First-principles data

crystal	case	functional	calculated band gap [eV]
MnIr2Al4	(0001) film, about 13 Å thick (on the ordered crystal's own axes), with Ga for the outermost Al	HSE06	0.00